DFT results

Crystal & Space group & Functional & Remark & K$_0$ [GPa] \\
\hline
Mo3WGe4Si4 & I4mm & PET-OMat-S (machine-learned potential) & - & 177 \\
Li$_2$HCl & R$\bar{3}$m, #166 & PBEsol & - & 33 \\
Al$_5$In$_3$P$_3$As$_2$Sb$_3$ & Pm, #6 & PET-OMAD-S (machine-learned potential) & - & 59 \\
FeMo$_2$Ni$_2$ & C2/m, #12 & PET-OMat-S (machine-learned potential) & not the ground state & 218 \\
PtPdGeSi & Pmc2$_1$, #26 & MACE-MPA-0 (machine-learned potential) & - & 146 \\
TiNbCN & P4/mmm, #123 & PET-MAD-S 1.6 (machine-learned potential) & - & 253 \\
ordered Zr$_{0.5}$Ti$_{0.5}$S$_3$ & Pm, #6 & LDA & - & 49 \\
ordered W$_{0.5}$Mo$_{0.5}$N & P3m1, #156 & PET-OMat-S (machine-learned potential) & - & 369 \\